{"formula": "Co-Ni-Cu compound CoNi3Cu10", "sg": "C2, no. 5", "xc": "EAM (force field)", "polycrystalline transverse sound velocity [km s⁻¹]": 2.620, "Debye temperature from elastic constants [K]": 384.9}
{"formula": "rubidium gallium phosphide RbGaP", "sg": "C2/m, no. 12", "xc": "PBEsol", "polycrystalline transverse sound velocity [km s⁻¹]": 2.208, "Debye temperature from elastic constants [K]": 249.5}
{"formula": "AlIn2GaN4", "sg": "I-4", "xc": "r²SCAN", "polycrystalline transverse sound velocity [km s⁻¹]": 3.708, "Debye temperature from elastic constants [K]": 523.1}
{"formula": "Ca3BaSr2N2Sb2", "sg": "Fmmm, no. 69", "xc": "PET-OMat-S (machine-learned potential)", "polycrystalline transverse sound velocity [km s⁻¹]": 2.992, "Debye temperature from elastic constants [K]": 328.0}
{"formula": "niobium bismuth antimonide Nb12Bi3Sb", "sg": "Fm-3, no. 202", "xc": "PET-MAD-S 1.6 (machine-learned potential)", "polycrystalline transverse sound velocity [km s⁻¹]": 2.783, "Debye temperature from elastic constants [K]": 345.5}
{"formula": "Ta-Ti-W-Co compound Ta5TiWCo5", "sg": "Cm, no. 8", "xc": "MACE-MPA-0 (machine-learned potential)", "remark": "not the ground state; doubtful: it relaxed to a cell whose proportions differ from the given one's by over 8%", "polycrystalline transverse sound velocity [km s⁻¹]": 2.024, "Debye temperature from elastic constants [K]": 278.7}
{"formula": "SnSc10SiSe8", "sg": "P4/m, no. 83", "xc": "PET-OMAD-S (machine-learned potential)", "polycrystalline transverse sound velocity [km s⁻¹]": 2.951, "Debye temperature from elastic constants [K]": 358.8}
{"formula": "Ca2Al2SiGeO8F2", "sg": "C2", "xc": "r²SCAN", "polycrystalline transverse sound velocity [km s⁻¹]": 4.414, "Debye temperature from elastic constants [K]": 655.7}
{"formula": "cesium palladium hydride Cs2PdH2", "sg": "Pnnm, no. 58", "xc": "PBEsol", "polycrystalline transverse sound velocity [km s⁻¹]": 0.924, "Debye temperature from elastic constants [K]": 98.85}
{"formula": "Zn7S3TeSe3", "sg": "Cm, no. 8", "xc": "Stillinger-Weber (force field)", "polycrystalline transverse sound velocity [km s⁻¹]": 2.594, "Debye temperature from elastic constants [K]": 306.6}
{"formula": "niobium vanadium molybdenum silicide NbV3Mo2Si2", "sg": "Pmm2, no. 25", "xc": "r²SCAN", "polycrystalline transverse sound velocity [km s⁻¹]": 4.092, "Debye temperature from elastic constants [K]": 561.9}
{"formula": "Cu-Ag-Al compound Cu3Ag2Al4", "sg": "Imm2, no. 44", "xc": "PET-OMat-S (machine-learned potential)", "polycrystalline transverse sound velocity [km s⁻¹]": 2.100, "Debye temperature from elastic constants [K]": 287.7}